Computed values

Crystal	Space group	Theory	Remark	Mixing energy relative to MgZnO2 and MgZnSe2 in the P-6m2 structure [meV per atom]
Mg3Zn3SeO5	R32, #155	PBEsol+D3	doubtful: the cell and its end members may not have kept one structure	158.0